## IrAsTe (P213)
LDA results
volume: 19.1 Å³/atom

## Mg3HgO4 (Pmmm)
HSE06 results
volume: 10.8 Å³/atom